{"formula": "N_i point defect near the SiO2-on-Si3N4 interface", "case": "on the amorphous SiO2 side of interface 2 at 1.1 Å, 1 N + 1 Si neighbours in the +1 state and 3 Si in the -3 state", "xc": "HSE06", "remark": "one site in one model; a metastable level; this method missed its lab check", "ε(0/-1) − E_VBM, a-Si3N4 [eV]": 0.52, "E_CBM(a-Si3N4) − ε(0/-1) [eV]": 3.93, "ε(0/-1) − E_VBM, a-SiO2 [eV]": 2.85, "E_CBM(a-SiO2) − ε(0/-1) [eV]": 4.62}